Computed values

[ωB97M-V//ωB97X-D3(BJ)] the gas-phase protolysis TiBr3I + HI → TiBr2I2 + HBr (remark: this method missed its lab check on activation energies): enthalpic barrier at 298 K from infinitely separated reactants along the singlet reaction path = 72.3 kJ mol⁻¹
[ωB97M-V/SMD//B3LYP-D4] the first transition state in the aqueous cleavage of the Si-O bond of Si(OH)2F-OSiH3 (a cluster model of SiO2) by HF, 2 further explicit waters, etchant at 1 mol/L, associative path; at this point: Si-F forms and 2 H transfers: Si-O Wiberg bond order (bond to the leaving group) = 0.73, intrinsic atomic orbital (IAO) charge on the Si center = 1.97 e, partial charge on the leaving oxygen from intrinsic atomic orbital analysis = -1.02 e, WBI(Si–F, forming) = 0.19